Simulation summary

At the DFT (r2SCAN) level, Bi3Ca4 in No. 220 shows a formation energy of -1.02 eV/atom.